## elemental silicon-I, Au interstitial defect, charge 0, spin 1/2, about Td symmetry, nucleus: Si with 4 Si at 2.34 to 2.44 Å and 1 Au at 2.49 Å, 2.49 Å from the atom with the most spin, mean of 4 alike
DD-PBE0 on HSE06 geometries results
remark: this charge is never the stable one; probably depends on the cell's size
Voronoi spin population of the atom: 0.022 electrons